Within r²SCAN, orthorhombic Y3InN4 (Cmcm, No. 63) is found to have a formation energy from the elements of -1.44 eV per atom.
Within r²SCAN, Na14(Se3)(PO4)4 (P1) is found to have a formation energy from the elements of -2.15 eV per atom.